DFT results

Q: What does HSE06 on r2SCAN geometries give for an O atom (bonded to 1 In, 1 Ga and 1 Zn; 2.79 Å from the defect) at an O vacancy holding two H (charge +2; as one H on metal and a hydroxyl; the missing O was bonded to 2 In, 1 Ga and 1 Zn; nearest metals Ga at 1.9 Å, In at 2.2 Å, In at 2.6 Å, Zn at 2.6 Å and Zn at 3.5 Å) in InGaZnO$_{4}$ (amorphous, low density, 4.75 g/cm³) (remark: such values missed their lab check; a learned potential made the glass)?
A: The quadrupole coupling C_Q of ¹⁷O is 5.76 MHz.